{"compound": "As2 Ga5 In1 P4", "space_group": "Cm", "system": "zinc-for-gallium substitution (Zn_{Ga}) (site 4 of 5), sublattice concentration 1/15", "method": "r2SCAN meta-GGA", "lattice constant a [Å]": 14.76, "lattice constant b [Å]": 3.918, "lattice constant c [Å]": 9.438, "mean distance from the doped site to its 4 nearest neighbours [Å]": 2.420, "change in volume per atom [%]": -0.271}
{"compound": "Mg4 Pd2 Sr1", "space_group": "P42/mnm", "system": "gold-for-palladium substitution (Au_{Pd}), sublattice concentration 1/8", "method": "r2SCAN meta-GGA", "lattice constant a [Å]": 8.350, "lattice constant c [Å]": 4.419, "mean distance from the doped site to its 6 nearest neighbours [Å]": 2.802, "change in volume per atom [%]": 0.538}
{"compound": "hafnium triselenide", "space_group": "P21/m", "system": "bismuth-for-selenium substitution (Bi_{Se}) (site 2 of 3), sublattice concentration 1/24", "method": "r²SCAN+D3(BJ)", "lattice constant a [Å]": 5.279, "lattice constant b [Å]": 3.704, "lattice constant c [Å]": 9.621, "mean distance from the doped site to its nearest neighbour [Å]": 2.707, "change in volume per atom [%]": -1.170}
{"compound": "Ti2ZnAl3", "space_group": "P63/mmc", "method": "r2SCAN meta-GGA", "lattice constant a [Å]": 5.144, "lattice constant c [Å]": 8.094}
{"compound": "Cs3MoO3F3", "space_group": "R3", "system": "Nb substituting for Mo, 1 in 4", "method": "HSE06 hybrid DFT", "lattice constant a [Å]": 6.807, "lattice constant c [Å]": 16.55, "mean distance from the doped site to its 3 nearest neighbours [Å]": 1.851, "change in volume per atom [%]": 0.661}
{"compound": "Bi1 Ga1 Hf2 Pt2", "system": "(110)-oriented slab, slab thickness of about 9 Å", "method": "DFT (PBEsol)", "lattice constant a [Å]": 7.686, "lattice constant b [Å]": 7.686, "mean distance to the nearest neighbour [Å]": 2.618, "height between the outermost atoms [Å]": 7.436}
{"compound": "2H delafossite copper aluminum oxide", "system": "sodium-for-copper substitution (Na_{Cu}), 25% Na doping", "method": "HSE06 hybrid DFT", "lattice constant a [Å]": 2.851, "lattice constant c [Å]": 11.20, "mean distance from the doped site to its 2 nearest neighbours [Å]": 2.381, "change in volume per atom [%]": -1.041}
{"compound": "CaNi2Ga", "space_group": "C2/m", "system": "Na substituting for Ca (20-fold site), 1 in 9", "method": "r2SCAN meta-GGA", "lattice constant a [Å]": 9.026, "lattice constant b [Å]": 5.209, "lattice constant c [Å]": 8.345, "mean distance from the doped site to its 20 nearest neighbours [Å]": 3.150, "change in volume per atom [%]": -0.735}